crystal & system & functional & distance from the H atom to its nearest neighbour, Ti (charge +1) [Å] & displacement of the H atom from the lattice site (charge +1) [Å] \\
\hline
rhombohedral TiBaO₃ & H dopant on an O site & r2SCAN & 2.14 & 0.03 \\